compound  system  functional  remark  result
Si dangling bond back-bonded to three Si atoms near the HfSiO4/Si(001) interface  0.6 Å into the Si from interface 1, the upper (001) face of Si against HfSiO4, total charge 0, reaction: Si-H + HCl → Si-Cl + H2  RPBE  one path at one site in one model; not checked against measurements  energy of the initial state relative to the neutral passivated site alone and HCl in the gas 1.65 eV; energy of the transition state relative to the neutral passivated site alone and HCl in the gas 1.97 eV; energy of the final state relative to the neutral passivated site alone and HCl in the gas 0.81 eV; reaction energy from separated reactants to separated products 0.36 eV
germanium dangling bond back-bonded to three oxygen atoms near the interface of GeO2 with Ge(001)  3.7 Å into the amorphous GeO2 from interface 2, total charge 0, reaction: Ge-H + HCl → Ge-Cl + H2  DFT (r2SCAN)  one path at one site in one model; an end point may not be fully relaxed; the reactants have a lower arrangement; not checked against measurements  energy of the initial state relative to the neutral passivated site alone and HCl in the gas -0.16 eV